Simulation summary

BaSrPd4 (F-43m) by phonons alone in r²SCAN, at 300 K -> mean free path of conduction electrons at 300 K with the r2SCAN meta-GGA 26.3 nm
intermetallic HfTiZn2Al4 (P4/mmm) by phonons alone in r²SCAN, at 300 K -> mean free path of conduction electrons at 300 K with the r2SCAN meta-GGA 22.1 nm
TiTc2Si6 (titanium technetium silicide) (I4/mmm) by phonons alone in r²SCAN, at 300 K -> mean free path of conduction electrons at 300 K with the r2SCAN meta-GGA 4.1 nm
AlB2-type BaGa2 by phonons alone in r²SCAN, at 300 K -> mean free path of conduction electrons at 300 K with the r2SCAN meta-GGA 3.8 nm
PrPd5Zn2 (I4/mmm) by phonons alone in r²SCAN, at 300 K -> mean free path of conduction electrons at 300 K with the r2SCAN meta-GGA 14.1 nm
intermetallic MgIr4Al3 (I4/mmm) by phonons alone in r²SCAN, at 300 K -> mean free path of conduction electrons at 300 K with the r2SCAN meta-GGA 105.7 nm
LiPt2Cu (Pmm2) by phonons alone in r²SCAN, at 300 K -> mean free path of conduction electrons at 300 K with the r2SCAN meta-GGA 18.4 nm
ordered PtTe0.5Se0.5 (R3m) by phonons alone in r²SCAN, at 300 K -> mean free path of conduction electrons at 300 K with the r2SCAN meta-GGA 7.8 nm
ZrZnInAl (P4/mmm) by phonons alone in r²SCAN, at 300 K -> mean free path of conduction electrons at 300 K with the r2SCAN meta-GGA 22.9 nm
CrB-type scandium monosilicide by phonons alone in r²SCAN, at 300 K -> mean free path of conduction electrons at 300 K with the r2SCAN meta-GGA 9.2 nm
intermetallic LaZn2Ga2 (I4/mmm) by phonons alone in r²SCAN, at 300 K -> mean free path of conduction electrons at 300 K with the r2SCAN meta-GGA 13.1 nm
YThB4C2 (Pmm2) by phonons alone in r²SCAN, at 300 K -> mean free path of conduction electrons at 300 K with the r2SCAN meta-GGA 8.6 nm